pristine Mo(110), full inhibitor layer of iodoethane (bound by EtI → C2H5* + I*), 1.54 nm² cell, 2.6 molecules per nm²
functional: r2SCAN+rVV10
work function: 3.45 eV

pristine Rh(111), full inhibitor layer of aniline (bound by aniline → C6H6N* + ½ H2), 0.99 nm² cell, 3.0 molecules per nm²
functional: r2SCAN+rVV10
work function: 3.72 eV

bare Ru(0001), inhibitor layer of octylphosphonic acid (bound by OctPO3H2 → PC8H18O3* + ½ H2), 1.57 nm² cell, 0.6 molecules per nm²
functional: r2SCAN+rVV10
work function: 4.16 eV

TiN(111) surface with a full O monolayer at bulk-continuation N sites, one in three O present as O-H, full inhibitor layer of 3-hexyne (bound by hexyne + H* → C6H11*), 1.62 nm² cell, 3.1 molecules per nm²
functional: r2SCAN+rVV10
work function: 3.50 eV

bare β-Mo2N(001), 1.44 nm² cell
functional: r2SCAN+rVV10
remark: r2SCAN+rVV10's magnetism here may be an artefact; the slab has a lower form
work function: 3.78 eV

pristine Ta(110), full inhibitor layer of aniline (bound by aniline → C6H6N* + ½ H2), 1.23 nm² cell, 2.4 molecules per nm²
functional: r2SCAN+rVV10
work function: 3.00 eV

distorted cubic TaN(100), bare, full inhibitor layer of 3-hexyne (bound by hexyne → C6H9* + ½ H2), 1.54 nm² cell, 3.2 molecules per nm²
functional: r2SCAN+rVV10
remark: its electronic state is in doubt
work function: 3.27 eV